Calculated properties

RPBE gives the S impurity in a Σ5(001) twist boundary of FCC Ir (1.35 at/nm² of solute) (remark: the same calculation in r2SCAN missed its lab check) a segregation energy at the most stable site, relative to the most stable site in bulk Ir (negative = bound) of -1.54 eV.

DFT (PBEsol) gives H diffusion along the coincidence interface of Ir(111) with β-Si3N4(0001) (matched at 25:3 surface cells, rotated by 30°, Si3N4 strained by 3.2% and 3.2%) (remark: the same calculation in r2SCAN missed its lab check; an idealized interface; some host atoms leave their sites in the lowest form) a ΔE for moving the solute from its most stable bulk Ir site to the segregation site (negative = downhill) of -1.84 eV.